ordered In1.5Al0.5O3 (11-20) surface (space group P-6m2), thickness t = 3.4 Å by LDA => theoretical smallest direct gap 1.680 eV
ZnWO4 (space group P21/c), (010) surface, 7.0 Å film by HSE06 => theoretical smallest direct gap 3.640 eV
BaO (barium oxide), thin (10-10)-oriented layer, approximately 8 Å thick, with Sr on the outermost Ba sites by HISS+SOC => theoretical smallest direct gap 3.526 eV
Fr2TaOCl5 (100) surface (space group I4mm), thickness t = 10.6 Å by HSE06 => theoretical smallest direct gap 4.002 eV
PbSnSSe (space group P21/m), (010) surface, 8.4 Å film by HSE12s => theoretical smallest direct gap 1.880 eV
MgTiO3 (space group P-1) by r2SCAN+D3(BJ) => theoretical smallest direct gap 4.059 eV [measured: MgTiO3 (geikielite, R-3): band gap = 3.7 eV]
CsNa2F3 (010) surface (space group Immm), thickness t = 11.4 Å by WC => theoretical smallest direct gap 5.053 eV
AsSeCl (space group P63mc) by HISS => theoretical smallest direct gap 2.023 eV, hole mass (harmonic mean over directions) 0.826 m_e
Ba2MgS2I2 (100) surface (space group I4/mmm), thickness t = 7.4 Å by HISS => theoretical smallest direct gap 3.368 eV
TlAlPo2 (space group I4/mcm) by HSE06 => theoretical smallest direct gap 0.693 eV
In2Sb4Se4Te5 (space group Cm) by HSEsol => theoretical smallest direct gap 0.600 eV
TiRu2Si (space group Fm-3m) by r2SCAN+SOC (remark: doubtful: the gap is so narrow that the bands may be crossed or inverted) => theoretical smallest direct gap 0.668 eV
ordered Ga0.5Al0.5P0.25Sb0.75 (010) surface (space group Cm), thickness t = 8.4 Å by HSE06 => theoretical smallest direct gap 1.777 eV
RbLiSnF6 (11-20) surface (space group P312), thickness t = 8.1 Å by HSE06 => theoretical smallest direct gap 4.594 eV
NaO4I (space group C2/c), (001) surface, 5.9 Å film by PBEsol => theoretical smallest direct gap 2.315 eV
BaSe2O5 (barium diselenite) (space group C2/c) by HSE06+D3 => theoretical smallest direct gap 4.634 eV
Ga4N3P (11-20) surface (space group R3m), thickness t = 6.7 Å by HSE06 => theoretical smallest direct gap 1.797 eV
InAt3 (space group C2/m), two-dimensional (2D) nanosheet, 1-layer-thick film by HSE06+D3 => theoretical smallest direct gap 2.364 eV, hole mass (harmonic mean over directions) 0.477 m_e
YFBr2 (space group Immm), two-dimensional (2D) nanosheet, 3 layers thick by HSE06+D3 => theoretical smallest direct gap 5.116 eV
ordered Cd0.2Zn0.8Se0.4Te0.6 (010) surface (space group Cm), thickness t = 6.3 Å by HSE06 => theoretical smallest direct gap 2.573 eV
Cu2CdGeSSe3 (space group Cm), (010) surface, 4.0 Å film by AM05 => theoretical smallest direct gap 1.763 eV
Bi2O3 (bismuth oxide) (space group Pbcn), (010) surface plane, thickness t = 5.2 Å by HSE06 => theoretical smallest direct gap 4.115 eV [measured: bulk Bi2O3 (β, tetragonal, P-421c): band gap = 2.58 eV]
PbClBr (space group Pnma) by vdW-DF3-opt2 => theoretical smallest direct gap 3.486 eV
ordered AlP0.8Sb0.2 (100) surface (space group I-4), thickness t = 8.8 Å by HISS+SOC => theoretical smallest direct gap 1.173 eV